First-principles data

## ScZrF6 [Fm-3m]
SevenNet-0 (machine-learned potential) results
shear modulus (VRH average): 22.47 GPa
VRH-averaged elastic modulus E: 61.03 GPa
C11: 192.5 GPa
C12: 11.08 GPa
C44: 3.90 GPa
VRH Poisson's ratio: 0.358

## BeSe [P42/mnm]
PET-OMAD-S (machine-learned potential) results
shear modulus (VRH average): 39.38 GPa
VRH-averaged elastic modulus E: 100.3 GPa
C11: 118.2 GPa
C12: 49.87 GPa
C13: 43.54 GPa
C33: 154.9 GPa

## GeNi$_{2}$Sc$_{2}$Si [No. 187]
GGA-PBEsol results
shear modulus (VRH average): 75.96 GPa
VRH-averaged elastic modulus E: 191.2 GPa
C11: 282.8 GPa
C12: 114.1 GPa
C13: 79.85 GPa
C33: 148.6 GPa

## KIn2F7 [Cmmm]
PET-MAD-S 1.6 (machine-learned potential) results
shear modulus (VRH average): 30.80 GPa
VRH-averaged elastic modulus E: 81.62 GPa
VRH Poisson's ratio: 0.325
speed of sound (longitudinal, polycrystalline): 5.161 km s⁻¹
shear sound speed (polycrystalline): 2.628 km s⁻¹
Θ$_{D}$ (elastic): 355.9 K

## BaCa$_{2}$OSb$_{2}$Sr [No. 107]
SevenNet-0 (machine-learned potential) results
shear modulus (VRH average): 16.93 GPa
VRH-averaged elastic modulus E: 43.86 GPa
C11: 66.41 GPa
C12: 34.26 GPa
C13: 25.73 GPa
C33: 36.98 GPa

## Zr3PtS4Se2Te2 [P1]
PET-OMat-S+D3(BJ) (machine-learned potential) results
shear modulus (VRH average): 19.51 GPa
VRH-averaged elastic modulus E: 49.01 GPa
VRH Poisson's ratio: 0.256

## Ni$_{2}$W [No. 191]
MACE-MPA-0 (machine-learned potential) results
shear modulus (VRH average): 98.17 GPa
VRH-averaged elastic modulus E: 262.5 GPa
C11: 411.3 GPa
C12: 209.3 GPa
C13: 151.1 GPa
C33: 578.9 GPa

## AsNa$_{2}$Rb [No. 225]
PET-MAD-S 1.6 (machine-learned potential) results
shear modulus (VRH average): 10.59 GPa
VRH-averaged elastic modulus E: 27.60 GPa
C11: 41.69 GPa
C12: 14.27 GPa
C44: 8.90 GPa
VRH Poisson's ratio: 0.303

## Br$_{6}$FeInV [No. 149]
SevenNet-l3i5 (machine-learned potential) results
remark: not the ground state
shear modulus (VRH average): 7.76 GPa
VRH-averaged elastic modulus E: 20.52 GPa
C11: 41.62 GPa
C12: 19.46 GPa
C13: 10.69 GPa
C33: 21.71 GPa

## Cd$_{4}$S$_{2}$SeTe [No. 6]
Stillinger-Weber (force field) results
shear modulus (VRH average): 31.28 GPa
VRH-averaged elastic modulus E: 78.57 GPa
highest zone-center phonon frequency of the computed cell: 366.2 cm-1
ΔE$_{mix}$ vs. Pm Cd$_{4}$Se$_{3}$Te and Pm Cd$_{4}$S$_{3}$Te: -2.790 meV per atom
VRH Poisson's ratio: 0.256
speed of sound (longitudinal, polycrystalline): 4.198 km s⁻¹

## As$_{3}$CdMgSbSn$_{2}$ [No. 8]
PET-OMat-S (machine-learned potential) results
shear modulus (VRH average): 19.54 GPa
VRH-averaged elastic modulus E: 50.75 GPa
VRH Poisson's ratio: 0.298
speed of sound (longitudinal, polycrystalline): 3.733 km s⁻¹
shear sound speed (polycrystalline): 2.001 km s⁻¹
Θ$_{D}$ (elastic): 212.6 K

## inverse perovskite NSbSr$_{3}$
PET-OMAD-S (machine-learned potential) results
shear modulus (VRH average): 44.00 GPa
VRH-averaged elastic modulus E: 102.2 GPa
C11: 114.3 GPa
C12: 18.33 GPa
C44: 41.52 GPa
highest zone-center phonon frequency of the computed cell: 414.4 cm-1

## CaIrPtSi$_{2}$ [No. 119]
MACE-MPA-0 (machine-learned potential) results
shear modulus (VRH average): 42.24 GPa
VRH-averaged elastic modulus E: 112.6 GPa
C11: 181.8 GPa
C12: 56.47 GPa
C13: 87.38 GPa
C33: 188.8 GPa

## CaCdF$_{2}$H$_{2}$O$_{2}$ [No. 6]
GGA-PBEsol results
shear modulus (VRH average): 27.07 GPa
VRH-averaged elastic modulus E: 72.58 GPa
highest zone-center phonon frequency of the computed cell: 3368 cm-1
ΔE$_{mix}$ vs. Pmn21 CaHOF and Pmn21 CdHOF: -0.987 meV per atom
VRH Poisson's ratio: 0.341
speed of sound (longitudinal, polycrystalline): 5.293 km s⁻¹

## CHf$_{2}$N$_{3}$Ti$_{2}$ [No. 47]
PET-MAD-S 1.6 (machine-learned potential) results
shear modulus (VRH average): 159.2 GPa
VRH-averaged elastic modulus E: 392.9 GPa
VRH Poisson's ratio: 0.234
speed of sound (longitudinal, polycrystalline): 6.881 km s⁻¹
shear sound speed (polycrystalline): 4.054 km s⁻¹
Θ$_{D}$ (elastic): 604.0 K

## GeSnV$_{6}$ [No. 200]
PET-OMat-S (machine-learned potential) results
shear modulus (VRH average): 37.30 GPa
VRH-averaged elastic modulus E: 103.4 GPa
C11: 201.6 GPa
C12: 126.6 GPa
C44: 37.16 GPa
VRH Poisson's ratio: 0.386

## cubic double perovskite Ba$_{2}$MgO$_{6}$W
PET-OMAD-S (machine-learned potential) results
shear modulus (VRH average): 78.88 GPa
VRH-averaged elastic modulus E: 196.6 GPa
C11: 215.8 GPa
C12: 85.94 GPa
C44: 89.86 GPa
VRH Poisson's ratio: 0.246

## Cd$_{2}$Hg$_{2}$Se$_{3}$Te [No. 6]
GGA-PBEsol results
shear modulus (VRH average): 13.51 GPa
VRH-averaged elastic modulus E: 37.08 GPa
VRH Poisson's ratio: 0.372
speed of sound (longitudinal, polycrystalline): 3.104 km s⁻¹
shear sound speed (polycrystalline): 1.402 km s⁻¹
Θ$_{D}$ (elastic): 151.6 K

## O$_{8}$Si$_{3}$Ti [No. 12]
r²SCAN results
shear modulus (VRH average): 185.9 GPa
VRH-averaged elastic modulus E: 459.6 GPa
VRH Poisson's ratio: 0.236
speed of sound (longitudinal, polycrystalline): 11.23 km s⁻¹
shear sound speed (polycrystalline): 6.599 km s⁻¹

## Os$_{3}$RuSe$_{8}$ [No. 148]
r²SCAN results
shear modulus (VRH average): 114.1 GPa
VRH-averaged elastic modulus E: 278.8 GPa
highest zone-center phonon frequency of the computed cell: 271.0 cm-1
ΔE$_{mix}$ vs. Pa$\bar{3}$ RuSe$_{2}$ and Pa$\bar{3}$ OsSe$_{2}$: -0.909 meV per atom
VRH Poisson's ratio: 0.222
speed of sound (longitudinal, polycrystalline): 5.612 km s⁻¹

## Ge$_{2}$Si$_{7}$Sn$_{3}$ [No. 8]
PET-OMat-S (machine-learned potential) results
shear modulus (VRH average): 37.85 GPa
VRH-averaged elastic modulus E: 94.66 GPa
VRH Poisson's ratio: 0.251
empirically estimated Vickers hardness: 5.715 GPa
speed of sound (longitudinal, polycrystalline): 5.344 km s⁻¹
shear sound speed (polycrystalline): 3.083 km s⁻¹

## Ge$_{3}$PbSe$_{2}$Te$_{2}$ [No. 8]
PET-OMat-S (machine-learned potential) results
shear modulus (VRH average): 15.21 GPa
VRH-averaged elastic modulus E: 39.11 GPa
VRH Poisson's ratio: 0.286
speed of sound (longitudinal, polycrystalline): 2.863 km s⁻¹
shear sound speed (polycrystalline): 1.567 km s⁻¹
Θ$_{D}$ (elastic): 171.1 K

## HfW3C2As2 [P3m1]
MACE-MPA-0 (machine-learned potential) results
shear modulus (VRH average): 97.36 GPa
VRH-averaged elastic modulus E: 255.6 GPa
C11: 337.6 GPa
C12: 141.3 GPa
C13: 180.1 GPa
C33: 378.1 GPa

## Cu4Hg2SiGeS8 [Pm]
SevenNet-l3i5 (machine-learned potential) results
shear modulus (VRH average): 23.74 GPa
VRH-averaged elastic modulus E: 63.65 GPa
VRH Poisson's ratio: 0.341
speed of sound (longitudinal, polycrystalline): 4.333 km s⁻¹
shear sound speed (polycrystalline): 2.131 km s⁻¹
Θ$_{D}$ (elastic): 262.0 K